Calculated properties

C15 ZrZn2 (Fd-3m), -2% uniaxial strain along [001]
functional: r2SCAN meta-GGA
remark: doubtful: the k-mesh, or the interpolation on it, may be too coarse
EPC constant λ: 0.952